First-principles data

Hf$_{2}$TiN$_{3}$ (C2/m) (ordered variant in C2/m) was studied in PBE, where its average volume per atom equals 11.1 Å³ per atom.
Within PBE, LiBaBi (P-62m) (+2% uniaxial deformation along [0001]) is found to have a mean lateral strain ε$_{lat}$ of -0.638 %.